Computed values

* orthorhombic InGaSeTe (Fmmm, orthorhombic), uniaxial strain ∥ [100]: +1.2%: PBE lattice constant a 6.720 Å, lattice constant c 11.94 Å, density 5.530 g/cm³, mean distance to the nearest neighbour 2.747 Å, shortest distance from Ga to its first shell of neighbours 2.472 Å, longest distance from Ga to its first shell of neighbours 2.683 Å